{"formula": "hydrogenated amorphous SiCN with 39 atomic percent hydrogen (simulated as Si36N22C28H54)", "case": "reaction Si-CH3 + H2 → Si-H + CH4 of one molecule with one Si-CH3 bond, at one representative 1.87 Å Si–C bond, attacked Si coordinated by 1 H and 3 C, leaving C by 3 H and 1 Si at 105°, 113° and 114° to that bond", "xc": "transition-state theory on r2SCAN+rVV10", "remark": "not checked against measurements; the glass is a bond-switching model; other bonds change too; no tunnelling or back reaction", "log10(A/s⁻¹) at 900 °C (ZPE term included in A)": 9.8}
{"formula": "methyl-terminated OSG (SiCOH) with Me/Si ≈ 0.67 (Si27C18O45H54 cell)", "case": "reaction Si-O + NH3 → Si-NH2 + H-O of one molecule with one Si-O bond, for cleavage of one 1.63 Å bond selected for a low transition-state energy, where the attacked Si has 4 O neighbors and the departing O has 2 Si neighbors, with an Si–O–Si angle of 126°", "xc": "transition-state theory on r2SCAN+rVV10", "remark": "not checked against measurements; the glass is a bond-switching model; no tunnelling or back reaction", "log10(A/s⁻¹) at 25 °C (ZPE term included in A)": 11.1, "common logarithm of the rate constant in s⁻¹ at T = 400 °C, given a molecule neighboring the bond": 0.6, "log10 of the number of reactions per bond per second at 400 °C when equilibrated with the gas at 1 bar": -2.4, "log10(A/s⁻¹) at 400 °C (ZPE term included in A)": 10.7, "common logarithm of the rate constant in s⁻¹ at T = 900 °C, given a molecule neighboring the bond": 4.7, "log10 of the number of reactions per bond per second at 900 °C when equilibrated with the gas at 1 bar": 0.8}